[optB88-vdW] Li2RhInO4 (space group #164): volume = 13 Å³/atom
[PBE+U] Mn7SbO12 (space group #8): volume = 11 Å³/atom